First-principles data

[HSE06+D3] SiSSe (space group P2_1/c, monoclinic), isolated sheet, 3L: mean distance to the closest neighbouring atom = 2.174 angstrom
[r2SCAN meta-GGA] Co3PtNi2 (space group P3m1, trigonal), (11-20) slab, 3.8 Å thick layer: mean distance to the closest neighbouring atom = 2.338 angstrom, z_max − z_min of the slab's atomic positions = 2.810 angstrom, minimum interatomic distance = 2.177 angstrom
[r2SCAN meta-GGA] Ti2TaNbC4 (space group P4mm, tetragonal), (110) slab, 6.6 Å thick layer: mean distance to the closest neighbouring atom = 2.126 angstrom, z_max − z_min of the slab's atomic positions = 4.571 angstrom, minimum interatomic distance = 2.076 angstrom
[r2SCAN meta-GGA] Mg2Au3Bi (space group P4/mmm, tetragonal), (110) slab, 7.1 Å thick layer: mean distance to the closest neighbouring atom = 2.817 angstrom, z_max − z_min of the slab's atomic positions = 5.027 angstrom, minimum interatomic distance = 2.703 angstrom
[HSE06 hybrid DFT] LiPF6 (space group Fm-3m, cubic), (001) slab, 14.6 Å thick layer: mean distance to the closest neighbouring atom = 1.653 angstrom, z_max − z_min of the slab's atomic positions = 14.30 angstrom, minimum interatomic distance = 1.570 angstrom
[r2SCAN meta-GGA] Ta2Nb3Ru (space group Cmmm, orthorhombic), (010) slab, 6.8 Å thick layer: mean distance to the closest neighbouring atom = 2.746 angstrom, z_max − z_min of the slab's atomic positions = 4.594 angstrom, minimum interatomic distance = 2.644 angstrom
[DFT (PBEsol)] Cd4ZnS5, (010) film, about 10 Å thick ({110} on the underlying cubic axes), with O for the outermost S: mean distance to the closest neighbouring atom = 2.238 angstrom, thickness t measured between outermost atomic centres = 7.212 angstrom, first-neighbor distance from a substitutional site to the film's host atoms = 2.145 angstrom
[r2SCAN meta-GGA] Pd7In (space group I4/mmm, tetragonal), (100) slab, 9.8 Å thick layer: mean distance to the closest neighbouring atom = 2.754 angstrom, z_max − z_min of the slab's atomic positions = 8.085 angstrom, minimum interatomic distance = 2.733 angstrom
[r2SCAN meta-GGA] CaBi (space group P6_3/mmc, hexagonal), (10-10) slab, 16.8 Å thick layer: mean distance to the closest neighbouring atom = 3.241 angstrom, z_max − z_min of the slab's atomic positions = 14.82 angstrom, minimum interatomic distance = 3.149 angstrom
[r2SCAN meta-GGA] Zr2Ga (space group P6_3/mmc, hexagonal), (10-10) slab, 4.2 Å thick layer: mean distance to the closest neighbouring atom = 2.768 angstrom, z_max − z_min of the slab's atomic positions = 2.924 angstrom, minimum interatomic distance = 2.687 angstrom
[r2SCAN meta-GGA] Sc4SbBi3 (space group P2/c, monoclinic), (110) slab, 10.6 Å thick layer: mean distance to the closest neighbouring atom = 2.884 angstrom, z_max − z_min of the slab's atomic positions = 9.794 angstrom, minimum interatomic distance = 2.747 angstrom
[r2SCAN meta-GGA] HfS (space group I41md), (100) surface, 11.8 Å film: mean distance to the closest neighbouring atom = 2.552 angstrom, z_max − z_min of the slab's atomic positions = 10.46 angstrom, minimum interatomic distance = 2.449 angstrom
[DFT (PBEsol)] CoNiSi (space group Pnma, orthorhombic), (001) slab, 3.5 Å thick layer: mean distance to the closest neighbouring atom = 2.277 angstrom, z_max − z_min of the slab's atomic positions = 2.475 angstrom, minimum interatomic distance = 2.213 angstrom
[DFT (PBEsol)] Ru3PtGeSi3, thin (110)-oriented layer, thickness ~11 Å, Ga replacing the outermost Si atoms: mean distance to the closest neighbouring atom = 2.446 angstrom, thickness t measured between outermost atomic centres = 9.076 angstrom, first-neighbor distance from a substitutional site to the film's host atoms = 2.567 angstrom
[r2SCAN meta-GGA] BaPdTe (space group I4_1md, tetragonal), (100) slab, 9.2 Å thick layer: mean distance to the closest neighbouring atom = 2.858 angstrom, z_max − z_min of the slab's atomic positions = 7.469 angstrom, minimum interatomic distance = 2.585 angstrom
[HSE06 hybrid DFT] K2VBr6 (space group C2/m, monoclinic), (110) slab, 11.7 Å thick layer: mean distance to the closest neighbouring atom = 2.665 angstrom, z_max − z_min of the slab's atomic positions = 9.110 angstrom, minimum interatomic distance = 2.405 angstrom
[DFT (PBEsol)] AlB2-type USi2, (11-20) slab, 6.0 Å thick layer: mean distance to the closest neighbouring atom = 2.508 angstrom, z_max − z_min of the slab's atomic positions = 4.134 angstrom, minimum interatomic distance = 2.313 angstrom
[r2SCAN meta-GGA] ThTlTe2Br (space group P2_1/m, monoclinic), (010) slab, 8.9 Å thick layer: mean distance to the closest neighbouring atom = 2.935 angstrom, z_max − z_min of the slab's atomic positions = 10.55 angstrom, minimum interatomic distance = 2.751 angstrom
[r2SCAN meta-GGA] HgSbAs (space group P3m1, trigonal), (11-20) slab, 21.8 Å thick layer: mean distance to the closest neighbouring atom = 2.807 angstrom, z_max − z_min of the slab's atomic positions = 20.41 angstrom, minimum interatomic distance = 2.593 angstrom
[DFT (PBEsol)] Ba2YS3, (10-10) film, about 14 Å thick (on the ordered crystal's own axes), with Ca for the outermost Ba: mean distance to the closest neighbouring atom = 2.816 angstrom, thickness t measured between outermost atomic centres = 12.71 angstrom, first-neighbor distance from a substitutional site to the film's host atoms = 2.739 angstrom
[HSE06 hybrid DFT] Ga5P2AsSb2 (space group Imm2, orthorhombic), (010) slab, 8.1 Å thick layer: mean distance to the closest neighbouring atom = 2.434 angstrom, z_max − z_min of the slab's atomic positions = 7.201 angstrom, minimum interatomic distance = 2.333 angstrom
[r2SCAN meta-GGA] ScTi3 (space group Pmmn, orthorhombic), (001) slab, 20.9 Å thick layer: mean distance to the closest neighbouring atom = 2.869 angstrom, z_max − z_min of the slab's atomic positions = 19.74 angstrom, minimum interatomic distance = 2.770 angstrom
[DFT (PBEsol)] Li3YAs2, (10-10) film, about 11 Å thick (on the ordered crystal's own axes), with Ag for the outermost Li: mean distance to the closest neighbouring atom = 2.592 angstrom, thickness t measured between outermost atomic centres = 9.595 angstrom, first-neighbor distance from a substitutional site to the film's host atoms = 2.541 angstrom
[r2SCAN meta-GGA] ordered In0.5Sc0.5N (space group Pmc2_1, orthorhombic), (010) slab, 12.2 Å thick layer: mean distance to the closest neighbouring atom = 2.085 angstrom, z_max − z_min of the slab's atomic positions = 10.07 angstrom, minimum interatomic distance = 2.036 angstrom